Compound & Symmetry & Case & Functional & Remark & Result \\
\hline
interstitially incorporated Rh in amorphous HfO$_2$ & - & q = -1 e, Fermi level in mid-gap, arithmetic mean over the global-minimum sites of the cells & r²SCAN+rVV10 on r²SCAN geometries & not checked against measurements; a learned potential made the glass; the glass settled further in some cells & solution energy referenced to bulk Rh 2.92 eV; solution energy relative to a free Rh atom -2.86 eV \\
interstitially incorporated Na in amorphous CaMgSi$_2$O$_6$ & - & q = +1 e, Fermi level in mid-gap, arithmetic mean over the global-minimum sites of the cells & HSE06 on r²SCAN geometries & not checked against measurements; a learned potential made the glass & solution energy relative to a free Na atom -2.98 eV \\
Co interstitial in carbon-doped oxide (SiCOH) with CH3:Si = 2:3 & - & q = -1 e, Fermi level in mid-gap, arithmetic mean over the global-minimum sites of the cells & r2SCAN & not checked against measurements; the glass is a bond-switching model & solution energy referenced to bulk Co 5.05 eV; solution energy relative to a free Co atom 0.42 eV \\
aluminium (Al) & No. 225 & vacancy-trapped fluorine, F coordination: 3 Al, incl. E$_f$(vacancy), F source: F$_2$ gas & r2SCAN & not checked against measurements & solution energy E$_{sol}$ excluding zero-point energy -2.45 eV; heat of solution with zero-point correction -2.44 eV \\
nickel monoaluminide (NiAl) & No. 221 & substitutional Ti on the Ni site ($\mathrm{Ti_{Ni}}$) & PBEsol on r²SCAN geometries & not checked against measurements & heat of solution of titanium (references: bulk Ti and bulk Ni) 1.94 eV \\
an extra Bi atom in organosilicate glass (SiCOH) with one methyl group to each Si & - & charge +1, Fermi level at mid-gap, mean over cells' lowest sites & DD-PBE0 on r²SCAN geometries & not checked against measurements; the glass is a bond-switching model & solution energy relative to a free Bi atom 0.76 eV \\
interstitially incorporated Ir in amorphous W$_2$N & - & largest-void insertion with ionic relaxation, mean of the per-site values & RPBE on r²SCAN geometries & not checked against measurements; a learned potential made the glass; the glass settled further at some sites & solution energy referenced to bulk Ir 0.32 eV \\
copper dialuminide (CuAl$_2$) & No. 140 & one O atom captured by the Cu monovacancy, O coordination: 4 Al, incl. E$_f$(V_Cu) vs. elemental Cu, O source: H$_2$O, H$_2$ released & RPBE on rescaled r²SCAN geometries & not checked against measurements & solution energy E$_{sol}$ excluding zero-point energy 0.01 eV; heat of solution with the ZPE correction calculated in r2SCAN -0.20 eV \\